Simulation summary

We ran mBJ on monoclinic ordered GeS₀.₂₅Se₀.₇₅ [Pm, #6] (under uniaxial strain of -2% in the [010] direction) (remark: doubtful) and found that its mean electron effective mass is 0.38 m_e.
We ran r2SCAN meta-GGA on monoclinic CuNiY₂ [P2₁/m, #11] and found that its density is 6.003 g/cm³, its mean distance to the nearest neighbour is 2.722 Å, its lattice constant a is 5.432 Å, its lattice constant b is 4.354 Å, its lattice constant c is 7.482 Å and its β of the conventional cell is 110.3 °.